Calculated properties

| crystal | symmetry | system | functional | transition level ε(1+/1-) measured from the VBM [eV] | transition level ε(1+/1-) measured down from the CBM [eV] |
|---|---|---|---|---|---|
| AlCu₂BSe₄ | I4̄, no. 82 | Si_{B} center | r2SCAN with HSE06 band edges | 1.74 | 0.90 |